Calculated properties

compound	space group	system	observed	method	result
Ta3Nb4N7	P3m1	Bi at the Ta position (site 3 of 3), 16.7% Bi substitution	-	DFT (r2SCAN)	lattice constant a 2.971 angstrom; lattice constant c 20.52 angstrom; mean distance between the dopant and its 6 nearest neighbours 2.678 angstrom; change in average atomic volume 3.518 %
pyrite-type CoPS	-	-	-	DFT (r2SCAN)	lattice constant a 5.405 angstrom
TeO3	P6322	Ta at the Te position, 1 of 12 replaced	-	DFT (r2SCAN)	lattice constant a 4.789 angstrom; lattice constant c 4.471 angstrom; mean distance between the dopant and its 6 nearest neighbours 1.966 angstrom; change in average atomic volume 1.330 %
Sc2SiTe	R-3m	As at the Si position, 1 of 7 replaced	-	DFT (r2SCAN)	lattice constant a 3.995 angstrom; lattice constant c 20.09 angstrom; mean distance between the dopant and its 6 nearest neighbours 2.748 angstrom; change in average atomic volume -0.139 %
Cs3LaI6	P42/m	Br at the I position (5-fold site), 1 of 24 replaced	-	hybrid DFT (HSE06)	lattice constant a 10.77 angstrom; lattice constant c 8.922 angstrom; average nearest-neighbor distance at the doped site 2.915 angstrom; change in average atomic volume -0.289 %
Cu2ZnSnSeTe3	Cm	-	-	DFT (r2SCAN)	lattice constant a 8.490 angstrom; unit cell dimension b 8.530 angstrom; lattice constant c 7.352 angstrom; density 5.897 g cm⁻³; mean nearest-neighbour (NN) spacing 2.513 angstrom; conventional unit-cell parameter β 125.1 °
Y4CSe2	Cmmm	-	-	DFT (r2SCAN)	lattice constant a 8.026 angstrom; unit cell dimension b 11.23 angstrom; lattice constant c 3.874 angstrom; density 4.997 g cm⁻³; mean nearest-neighbour (NN) spacing 2.601 angstrom; average distance from Se to its 6 nearest neighbors 2.814 angstrom
Mn5Ge3	Im-3m	-	-	DFT (PBEsol)	lattice constant a 5.707 angstrom; density 8.799 g cm⁻³; mean nearest-neighbour (NN) spacing 2.471 angstrom; average distance from Mn to its 8 nearest neighbors 2.471 angstrom
HfTi4Mo3Si8	Pmm2	Ga substituting for Si (site 2 of 4), 1 in 16	-	DFT (r2SCAN)	lattice constant a 3.181 angstrom; unit cell dimension b 7.952 angstrom; lattice constant c 9.533 angstrom; mean distance between the dopant and its 12 nearest neighbours 2.836 angstrom; change in average atomic volume 0.375 %
Hg4STe3	P-4m2	-	-	DFT (r2SCAN)	lattice constant a 4.556 angstrom; lattice constant c 12.74 angstrom
Ca2Ag4ZnGa3	P-4m2	-	-	DFT (r2SCAN)	lattice constant a 4.298 angstrom; lattice constant c 11.07 angstrom
In3Ga3Al2P8	Pm	Si at the Ga position (site 1 of 3), 1 of 6 replaced	-	DFT (r2SCAN)	lattice constant a 6.955 angstrom; unit cell dimension b 3.966 angstrom; lattice constant c 13.09 angstrom; mean distance between the dopant and its 4 nearest neighbours 2.304 angstrom; change in average atomic volume -0.429 %
zinc-blende BeTe	-	-	a = 5.626 Å (sphalerite, 298 K)	hybrid DFT (HSE06)	lattice constant a 5.630 angstrom
Pb2ZrTiO6	Cm	H at the O position (next to 2 Zr), 1 of 18 replaced	-	DFT (r2SCAN)	lattice constant a 5.879 angstrom; unit cell dimension b 5.864 angstrom; lattice constant c 8.062 angstrom; mean distance between the dopant and its 2 nearest neighbours 2.282 angstrom; change in average atomic volume 0.445 %
Sr2CaNi7B2	C2/m	-	-	DFT (r2SCAN)	lattice constant a 8.976 angstrom; unit cell dimension b 5.180 angstrom; lattice constant c 7.817 angstrom
Ge2As2Te5	P-3m1	Pd at the Ge position, 12.5% Pd substitution	-	r²SCAN+rVV10	lattice constant a 4.079 angstrom; lattice constant c 16.64 angstrom; mean distance between the dopant and its 6 nearest neighbours 2.821 angstrom; change in average atomic volume -2.926 %